DFT results

DFT-r2SCAN gives the Va_W[0] defect in WMoCSi in P3m1 (36-atom cell, from the pure elements) a defect formation enthalpy ΔHf of 3.1 eV.
PET-OMAD-S (machine-learned potential) predicts that the Zn_Cd[0] defect in CdZnO2 in P3m1 (36-atom cell, from the pure elements) has a defect formation enthalpy ΔHf of -1.1 eV.
DFT-PBE gives the Va_I[0] defect in a sheet of YCI (24-atom cell, from the pure elements) (remark: doubtful: it includes the strain energy of another functional's geometry) a defect formation enthalpy ΔHf of 2.6 eV.
DFT-r2SCAN gives the Cd_Zn[0] defect (site 2 of 2) in Mg2CdZnO4 in Cm (32-atom cell, from the pure elements) a defect formation enthalpy ΔHf of 0.8 eV.
MACE-MPA-0 (machine-learned potential) predicts that the Va_Al[0] defect (site 3 of 5) in NbWAl10 in P312 (36-atom cell, from the pure elements) has a defect formation enthalpy ΔHf of 1.7 eV.
DFT (LDA) predicts that the Li_i[0] defect in Li8PbO6 in R-3 (30-atom cell, from the pure elements) (remark: doubtful: it includes the strain energy of another functional's geometry) has a defect formation enthalpy ΔHf of -0.2 eV.
DFT-r2SCAN gives the W_Te[0] defect in WSeTe in P6_3mc (24-atom cell, from the pure elements) (remark: doubtful: it includes the strain energy of another functional's geometry) a defect formation enthalpy ΔHf of 5.0 eV.
MACE-MPA-0 (machine-learned potential) predicts that the Va_Li[0] defect (site 1 of 2) in Li3Sb in Pm-3m (32-atom cell, Li-rich) has a defect formation enthalpy ΔHf of 1.0 eV.
PET-OMat-S (machine-learned potential) gives the Va_C[0] defect (site 3 of 3) in Si2CGe in Pmm2 (32-atom cell, from the pure elements) a defect formation enthalpy ΔHf of 1.9 eV.
DFT-PBEsol gives the Cu_i[0] defect in In5AlN6 in R3 (24-atom cell, from the pure elements) a defect formation enthalpy ΔHf of 3.0 eV.
MACE-MPA-0 (machine-learned potential) gives the Va_O[0] defect (next to 2 Ge and 1 Sn) in SnGeO4 in Pnc2 (24-atom cell, from the pure elements) a defect formation enthalpy ΔHf of 4.0 eV.
PET-MAD-S 1.6+D3(BJ) (machine-learned potential) predicts that the S_i[0] defect in ZnS in Cm (30-atom cell, Zn-rich) has a defect formation enthalpy ΔHf of 4.4 eV.